formula  space group  case  theory  remark  result
α-quartz SiO2  P3221  C on O's site next to interstitial F, in its lowest form at each charge  DFT-r2SCAN  the supercell may bias an open shell's anisotropy; not checked against measurements  slope of the defect formation energy versus biaxial strain in the (001) plane (tensile positive) for charge state 0 -87 meV/%; strain sensitivity of the defect formation energy under [100] uniaxial tensile stress, signed minimum over orientations (q = 0) -62 meV/%; strain derivative of the defect formation energy for uniaxial stress along [100] (tensile strain positive), charge state 0, maximum over defect orientations -14 meV/%
Ge(100)-(2×1)-H phase with all dimers doubly occupied as H–Ge–Ge–H  -  band of the skeletal bend at Mo bonded to Cl, Ge and two O (one mode per cell) at the reacting site after the step Ge-H* + MoO2Cl2 → Ge-MoO2Cl* + HCl, simulation cell of 1.3 nm²  DFT-PBEsol  not checked against measurements; the product may have lower forms  out-of-plane IR intensity per cell 0.2 km/mol
gas-phase dissociative ionization e⁻ + ZnF(acac) → ZnF⁺ + acac + 2 e⁻  -  acac: acetylacetonato  PBE0-D3(BJ)//ωB97X-D3(BJ)  not checked against measurements  thermochemical threshold at 0 K 13.48 eV
reaction Al(iPr-amd)I2* → Al(iPr-amd)I* + I* on Al/Co-terminated CoAl(110)  -  iPr-amd: N,N'-diisopropylacetamidinate  optB88-vdW//rev-vdW-DF2  the same calculation in rev-vdW-DF2 missed its lab check; an adsorbate has partly split; the program warned about an electronic state  energy barrier for the surface reaction from the adsorbed initial state 0.14 eV